First-principles data

## GaAl in R-3m, #166, biaxially strained by -3% in the (0001) plane, cell otherwise fixed
DFT (PBEsol) results
remark: doubtful: the k-mesh, or the interpolation on it, may be too coarse; without LO-TO splitting
highest-frequency Γ mode without LO–TO splitting: 285 cm⁻¹

## Ga$_2$AlN$_3$ in P3m1, #156
GLLB-SC results
average electron effective mass: 0.23 m0

## Cs$_2$AgTiF$_6$ in Fm-3m, #225
DFT (PBEsol) results
volume per atom: 17.2 A^3/atom

## RuCo4Ni2 in Cm, +1.6% biaxial strain in the (010) plane
DFT (r2SCAN) results
total magnetic moment per atom: 1.32 μ_B/atom

## HfWTe$_8$ in P422, #89
MACE-MPA-0 (machine-learned potential) results
lowest optical phonon frequency at Γ (imaginary shown as negative): 37.80 cm⁻¹

## Mn2P2S3Se3 in R3, +1% biaxial strain in the (0001) plane
vdW-DF-cx results
total magnetic moment per atom: 0.00 μ_B/atom

## Sc$_2$InAlN$_4$ in Pmmm, #47
DFT (LDA) results
volume per atom: 10.6 A^3/atom

## PdPt$_2$Ni$_9$ in Cmmm, #65
DFT (PBEsol) results
total magnetic moment per atom: 0.64 μ_B/atom